Computed values

According to PBE0-D3(BJ), gaseous ZrCl4(SMe2) has a permanent electric dipole moment of 5.35 D, a HOMO level of -7.97 eV, a calculated ε<sub>LUMO</sub> − ε<sub>HOMO</sub> of 5.62 eV, a zero-point correction of 217.1 kJ mol⁻¹, a standard molar entropy S°_m(298 K) of 495 J/(mol K) and a harmonic ν̃ of the most intense IR band of 400 cm⁻¹.

According to ωB97M-V/SMD//B3LYP-D4 with 12 explicit outer waters plus a DLPNO-CCSD(T) correction found without them, the dissociation of [Ga(C<sub>3</sub>H<sub>4</sub>N<sub>2</sub>)(H<sub>2</sub>O)<sub>5</sub>]³⁺ into [Ga(C<sub>3</sub>H<sub>4</sub>N<sub>2</sub>)(OH)(H<sub>2</sub>O)<sub>4</sub>]²⁺ and H⁺ in water (ligand, in any protonation state: pyrazole) (remark: the same calculation in ωB97M-V/SMD missed its lab check; the method's mean absolute error on like measurements is 1.9 log units) has a pK_a at 25 °C of 1.8.

At the HSE06 on r2SCAN geometries level, a Ga atom (neighbours O at 1.85, 1.88, 1.91, 1.97 and 2.02 Å; nearest metal Ga at 2.84 Å; 5.26 Å from the defect) at an O vacancy (charge +1; the missing O was bonded to 3 Ga; nearest metals Ga at 1.8 Å, Ga at 2.1 Å, Ga at 3.0 Å, Ga at 3.2 Å and Ga at 3.3 Å) in amorphous form of Ga<sub>2</sub>O<sub>3</sub> (remark: a learned potential made the glass; this form is never the stable one in HSE06) shows a spin-up minus spin-down s-electron count in the atomic PAW sphere of 0.001 electrons, a p spin population ρ<sub>p</sub> inside the atom's PAW sphere of 0.002 electrons and a d contribution to the atomic spin moment inside the PAW sphere of 0.001 electrons.

At the transition-state theory on ωB97M-V//r2SCAN+rVV10 level, the reaction O-H* + Ru(EtCp)(dmpd) → O-Ru(EtCp)* + Hdmpd (Ru(EtCp)(dmpd) = (2,4-dimethylpentadienyl)(ethylcyclopentadienyl)ruthenium) on methylated amorphous SiO<sub>2</sub> with 2.8 Si-CH<sub>3</sub>/nm² and 1.4 OH/nm² (model of SiOCH) (1.45 nm² surface unit cell, gas-phase pressure of 10 Pa) (remark: r2SCAN+rVV10 missed its lab check on sticking probabilities; one patch of a glass that a learned potential made; the product can fall back, so it assumes a further step that takes 1 s; the saddle may be that of another motion; the slab may have a lower form) shows a log10(r<sub>net</sub> / s⁻¹) per site at 150 °C, competing reactions neglected of -8.0, a log10(r<sub>net</sub> / s⁻¹) per site at 250 °C, competing reactions neglected of -6.1, a log10(r<sub>net</sub> / s⁻¹) per site at 350 °C, competing reactions neglected of -5.2 and a log10(r<sub>net</sub> / s⁻¹) per site at 450 °C, competing reactions neglected of -4.6.

At the transition-state theory on ωB97M-V//r2SCAN+rVV10 with a CCSD(T) cluster correction level, the etch step (*Ge)2(*SiH)GeH + HF(g) + H2O(g) → (*Ge)2(*SiH)GeF + H2(g) + H2O(g) (HF replacing H, with H2O as the proton's relay) on Si0.5Ge0.5(100)-(2×1), with one H on each dimer atom (1.22 nm² cell) (remark: r2SCAN+rVV10 missed its lab check on barriers; one random arrangement of the alloy) shows a log10 of the unimolecular rate constant in s⁻¹ at 25 °C, adsorbed state to transition state of -19.1, a log10 of the unimolecular rate constant in s⁻¹ at 250 °C, adsorbed state to transition state of -5.5 and a log10 of the unimolecular rate constant in s⁻¹ at 600 °C, adsorbed state to transition state of 1.7.

According to PBE0-D3(BJ)//ωB97X-D3(BJ), the Cl-loss channel forming HfHCl⁻ in DEA to gaseous HfHCl<sub>2</sub> (remark: not checked against measurements) has a thermochemical onset at 0 K of 4.48 eV.

At the r2SCAN + transition-state theory with a kT/h prefactor level, an O vacancy near the interface of amorphous SiO2 on amorphous InGaZnO4 (model 2) (0.5 Å into the amorphous InGaZnO4 from interface 2, total charge 0, reaction: among the atoms of the O vacancy + H2, a step that breaks In-Si, Zn-O and H-H and forms In-O, In-O, In-O, In-H, Zn-O, Zn-O and Si-H) (remark: one path at one site in one model; a more direct path may be much lower; not checked against measurements) shows a base-10 logarithm of the zero-point-corrected forward rate in s⁻¹ at 125 °C of -1.2, a base-10 logarithm of the zero-point-corrected forward rate in s⁻¹ at 400 °C of 4.8, a decadic logarithm of the ZPVE-corrected rate constant of the reverse reaction in s⁻¹ at 125 °C of -13.6 and a decadic logarithm of the ZPVE-corrected rate constant of the reverse reaction in s⁻¹ at 400 °C of -2.5.

According to r2SCAN+rVV10//rev-vdW-DF2, Al(CH<sub>3</sub>)<sub>2</sub>* + WCl<sub>5</sub>* → Al(CH<sub>3</sub>)<sub>2</sub>Cl* + WCl<sub>4</sub>* on W(110) (remark: this method puts whole depositions too far uphill) has a reaction energy with each species adsorbed separately of -0.55 eV.

According to RPBE ΔSCF on r2SCAN+rVV10 geometries, a Si atom (in C3H9Si; bonded to 3 C, and to Co of the surface) of reacted SiHMe3 (split into C3H9Si (on Co) and H (on Co and Si)) on clean Si-Co-Si trilayer-terminated CoSi<sub>2</sub>(111) (coverage 0.91 × 10¹⁴ cm⁻²) (remark: not checked against measurements; other products may be lower) has a core-level Si 2p3/2 binding-energy shift (relative to Si bonded to H and 3 C in gaseous SiHMe3, after adding the adsorbate-free surface's work function) of -1.59 eV.

According to ωB97M-V//ωB97X-D3(BJ), the gas-phase dissociative ionization e⁻ + C6F5 → C6F4⁺ (SMILES Fc1c#cc(F)c(F)c1F) + F + 2 e⁻ (parent molecule: pentafluorophenyl radical) (remark: not checked against measurements) has a thermochemical onset at 0 K of 13.68 eV.

According to r2SCAN+rVV10, an unsupported 5-cation-layer ZrO<sub>2</sub> (101) slab cleaved from the monoclinic P21/c phase (unpassivated) (remark: not checked against measurements) has an effective co-ordination number of cation layer 1, counting inwards from each face and averaging the two of 4.8, an effective co-ordination number of cation layer 2, counting inwards from each face and averaging the two of 5.7 and an effective co-ordination number of cation layer 3, counting inwards from each face and averaging the two of 6.7.

According to r²SCAN, a Ga atom (bonded to 4 O; 2.24 Å from the defect) at an O vacancy holding one H (charge +1; as H on metal; the missing O was bonded to 1 In, 1 Ga and 2 Zn; nearest metals In at 1.9 Å, Zn at 2.0 Å, Zn at 2.1 Å, Ga at 2.2 Å and Ga at 3.6 Å) in amorphous phase of In-Ga-Zn-O with 2:1:1 cation stoichiometry (remark: such values missed their lab check; a learned potential made the glass) has a ⁷¹Ga quadrupolar coupling constant C_Q of -14.7 MHz and a η (EFG) of 0.81.

At the r²SCAN level, an O atom (bonded to 3 In and 1 Ga; 2.94 Å from the defect) at interstitial H (charge +1; as a hydroxyl; nearest metals Ga at 2.3 Å, Ga at 2.5 Å, Ga at 2.5 Å, In at 2.6 Å and Zn at 3.0 Å) in amorphous In-Ga-Zn oxide (In:Ga:Zn = 2:2:1) (remark: such values missed their lab check; a learned potential made the glass) shows a ¹⁷O C_Q of 2.64 MHz and a η (EFG) of 0.86.

According to rev-vdW-DF2, the decomposition of surface-bound SiCl<sub>2</sub>(CH<sub>3</sub>)<sub>2</sub> to surface-bound SiCl(CH<sub>3</sub>)<sub>2</sub> and chlorine adatom on Ir(111) (remark: this method missed its lab check) has a forward activation barrier from the adsorbed reactant of 0.49 eV and a TS energy vs. gas-phase reactant of -0.08 eV.

At the r²SCAN level, an O atom (bonded to 3 Ga; 3.75 Å from the defect) at interstitial H (charge +1; as a hydroxyl; nearest metals Ga at 2.5 Å, Zn at 2.6 Å, Ga at 2.8 Å, Ga at 3.4 Å and Zn at 3.5 Å) in amorphous Ga-Zn oxide (Ga:Zn = 5:1) (remark: not checked against measurements; a learned potential made the glass; includes a lasting rearrangement of the glass; without the cell's charged background, about 0.2 eV higher per unit of positive charge; with the core hole its sign may differ) shows an initial-state contribution to the O 1s binding energy shift from the average over O atoms in the defect-free film of -0.02 eV and an O 1s binding energy shift in the initial-state approximation, relative to the same atom without the defect of 0.05 eV.

At the r2SCAN+rVV10 level, the reaction Mo(NtBu)2(NMe2)2 → Mo(NtBu)2(NMe2)* + NMe2* (Mo(NtBu)2(NMe2)2 = bis(tert-butylimido)bis(dimethylamido)molybdenum) on clean (111) surface of copper (in-plane cell area 1.48 nm²) (remark: not checked against measurements) shows an energy change from isolated reactants to adsorbed products, surface annealed of -2.28 eV.

According to transition-state theory on r2SCAN+rVV10, the reaction MoOCl4 → MoCl4* + O* at a full inhibitor layer of butanethiol (bound by BuSH → C4H9S* + ½ H2; 5.9 per nm²) on bare Mo(110) (1.54 nm² cell, gas at 10 Pa) (remark: not checked against measurements; each molecule is taken to wait as the bound ion; from a constrained structure, not a true saddle; the adsorbed precursor is ionized, so this holds only at about one per cell; the inhibitors move aside, over an unknown barrier; the product can fall back, so it assumes a further step that takes 1 s; the top may be a constrained point on the way into the layer; with estimated vibrations) has a log10(r<sub>net</sub> / s⁻¹) per site at 250 °C, competing reactions neglected of -0.3, a log10(r<sub>net</sub> / s⁻¹) per site at 400 °C, competing reactions neglected of -0.5 and a log10(r<sub>net</sub> / s⁻¹) per site at 550 °C, competing reactions neglected of -1.3.

At the rev-vdW-DF2 level, the band of the Hf-Cl stretch of Cl bonded to Hf and Ru (2 modes per cell) at the reacting site after the step HfCl4 → HfCl3* + Cl* on pristine Ru(0001) slab (1.0 nm² per periodic cell) (remark: not checked against measurements; the product may have lower forms) shows a per-cell infrared absorption intensity for light polarized normal to the surface of 1.7 km/mol.

According to r²SCAN, an In atom (neighbours O at 2.00, 2.13, 2.17, 2.19 and 2.21 Å; nearest metal Ga at 3.05 Å; 5.24 Å from the defect) at an O vacancy holding one H (charge 0; as H on metal; the missing O was bonded to 1 In and 2 Ga; nearest metals Ga at 1.6 Å, Ga at 1.9 Å, In at 2.5 Å, Zn at 3.3 Å and In at 3.5 Å) in amorphous phase of In-Ga-Zn-O with 1:3:2 cation stoichiometry (remark: not checked against measurements; a learned potential made the glass; it may ionize in a larger cell; this method's Ga and In couplings were 30 to 70% too small in two measured radicals; the isotropic part lacks core polarization; this form is never the stable one in HSE06) has an A<sub>iso</sub>(¹¹⁵In) of 84.7 MHz, a ¹¹⁵In hyperfine coupling tensor principal component (smallest in magnitude) of 83.3 MHz, an intermediate-magnitude principal value of the ¹¹⁵In hyperfine tensor of 83.7 MHz and a principal value of A(¹¹⁵In) with the largest magnitude of 87.1 MHz.

According to RPBE//rev-vdW-DF2, the reaction CH2CHCHCO* → CHCHCHCO* + H* on Rh(211) (remark: not checked against measurements) has a reaction energy with each species adsorbed separately of 0.11 eV.

At the HSE level, near-interfacial V_O defect containing 2 added H atoms, a-HfO<sub>2</sub> on a-In<sub>2</sub>O<sub>3</sub> (at a depth of 0.0 Å in amorphous HfO<sub>2</sub> from interface 1) (remark: one site in one model; a lower structure may be missing; the passivant doesn't stay bonded at the defect; a nearby site is lower; a lower state of another sort isn't counted; its depth differs with its charge; not checked against measurements) shows a binding energy (positive if bound) relative to 2 separate atoms of interstitial H 5.4 Å into the amorphous HfO<sub>2</sub>, Fermi level at the VBM of amorphous In<sub>2</sub>O<sub>3</sub> of -0.02 eV, a dissociation energy into 2 separate interstitial H atoms 5.4 Å into amorphous HfO<sub>2</sub> (positive if bound), Fermi level at midgap in amorphous In<sub>2</sub>O<sub>3</sub> of -0.02 eV and an E<sub>b</sub> (positive = bound) vs. 2 isolated interstitial H atoms 5.4 Å into a-HfO<sub>2</sub>, E<sub>F</sub> at the CBM of a-In<sub>2</sub>O<sub>3</sub> of -0.02 eV.

According to r²SCAN, Al<sub>i</sub> migration in ZrB<sub>2</sub> in #191 has a magnetic moment of Al in the lowest-energy state of 0.0 μ_B, a relaxation volume in the lowest-energy state of 24.0 Å³, a d<sub>min</sub>(Al-B) in the lowest-energy configuration of 2.05 Å and a d<sub>min</sub>(Al-Zr) in the lowest-energy configuration of 2.63 Å.

According to HSE06 (relaxed in HSE06), an interstitial O2 molecule in amorphous InGaZnO4 of low density (5.53 g/cm³) (at a site beside a void where it rests at charge 0 as a triplet O2 molecule, with O bonded to no metal, and O bonded to no metal) (remark: a learned potential made the glass; not checked against measurements, and a related check on crystals missed; one site in one model; includes a lasting rearrangement of the glass) has a (0/2−) level's depth below the conduction band minimum of 0.51 eV and a (−/2−) level's depth below the conduction band minimum of 0.49 eV.

At the r2SCAN+rVV10 level, the band of the Mo-Cl stretch of Cl bonded to Mo (mixed with the skeletal bend at Mo bonded to Cl and three O; one mode per cell) at the reacting site after the step O-H* + MoO2Cl2 → O-MoO2Cl* + HCl on Si(100)-(2×1) surface made up of H–Si–Si–OH dimers with all OH groups on one side of the row (1.2 nm² per periodic cell) (remark: the product may have lower forms) shows an ω<sub>harm</sub> of 430 cm⁻¹ and a harmonic vibrational frequency upon H-to-D isotopic substitution of 430 cm⁻¹.

At the detailed balance with unit sticking on optB88-vdW//rev-vdW-DF2 level, CH3NH2 adsorbed on Si-terminated PtSi(011) (axes b < a < c) (remark: the same calculation in rev-vdW-DF2 missed its lab check on binding energies) shows a log10 of the thermal desorption rate constant k<sub>des</sub> in s⁻¹ at 200 °C of 1.9, a log10 of the thermal desorption rate constant k<sub>des</sub> in s⁻¹ at 300 °C of 4.4 and a log10 of the thermal desorption rate constant k<sub>des</sub> in s⁻¹ at 400 °C of 6.2.

At the HSE level, the F interstitial (F<sub>i</sub>) in 2H-MoTe<sub>2</sub> in #194 (remark: a lower state may be missing; this method missed its lab check) shows a highest stable charge state of 1 e and a lowest stable net charge of -1 e.

At the r2SCAN+rVV10 level, substitutional Mo on the W site next to S vacancy in freestanding 2H-WS<sub>2</sub> monolayer (remark: a lower bound, as the guest's own compounds aren't counted; not checked against measurements) shows an energy of formation when neutral, tungsten-rich, taking molybdenum from its bcc crystal of 1.57 eV and an energy of formation when neutral, sulfur-rich, taking molybdenum from its bcc crystal of 0.29 eV.

According to scalar-relativistic CCSD(T), an isolated neutral Ca–I atom pair (lowest-energy state found, classical scattering from the repulsive branch, as a function of c.m. collision energy) (remark: not checked against measurements) has a diffusion cross-section Q⁽¹⁾ at E = 100 eV of 5.15 Å², a diffusion cross-section Q⁽¹⁾ at E = 300 eV of 3.00 Å², a diffusion cross-section Q⁽¹⁾ at E = 1000 eV of 1.48 Å² and a diffusion cross-section Q⁽¹⁾ at E = 3000 eV of 0.730 Å².

According to harmonic transition-state theory on rev-vdW-DF2, the reaction SiH3Cl* → SiH3* + Cl* on Si-terminated tetragonal WSi2(112) (remark: this method missed its lab check on barriers) has a log10 of the forward rate constant in s⁻¹ at 200 °C of 8.7, a log10 of the forward rate constant in s⁻¹ at 300 °C of 9.1, a log10 of the forward rate constant in s⁻¹ at 400 °C of 9.4, a log10 of the backward rate constant in site⁻¹ s⁻¹ at 300 °C and unit coverages of -1.8 and a log10 γ at 300 °C, γ = reaction probability per gas-surface collision of -3.2.

According to r2SCAN ΔSCF, an In atom (with a share of the trapped electrons; neighbours O at 2.12, 2.15, 2.28, 2.28 and 2.44 Å; nearest metal In at 3.09 Å; 2.09 Å from the defect) at an O vacancy (charge 0; the missing O was bonded to 3 In; nearest metals In at 1.7 Å, In at 2.1 Å, In at 2.3 Å, In at 3.3 Å and In at 4.0 Å) in amorphous form of In<sub>2</sub>O<sub>3</sub> (remark: not checked against measurements; a learned potential made the glass; the structure isn't a minimum in HSE06; it may ionize in a larger cell) has an In 3d XPS binding energy shift vs. the mean over In atoms in the defect-free film of -0.07 eV.

At the HSE06 on r2SCAN geometries level, In-doped ZnO (P63mc, 6.25% of Zn sites substituted, 2.6×10²¹ cm⁻³) (periodic dopants in the neutral charge state, lattice vectors of the r2SCAN-relaxed undoped host, spin-orbit effects omitted) (remark: this method missed its lab check) shows an electron optical effective mass of 0.548 m₀ and an unscreened free-carrier plasma energy of 2.58 eV.

At the LAK + Landauer transport level, fcc Cu(001) capped by fcc Ir(001) (listed from the bottom up, coherent, strained by up to 3.8%, close-packed rows parallel) (remark: the same calculation in r2SCAN missed its lab check; an idealized interface) shows an area-normalized resistance of 0.655 fΩ m², an average reflection probability R for electrons incident from the lower Cu side of 31.7 %, a 1 − T̄ for electrons incident from the upper Ir (T̄ = mean transmission probability) of 65.6 % and a specific Landauer conductance (per unit area) of 0.7422 ×10¹⁵ S/m².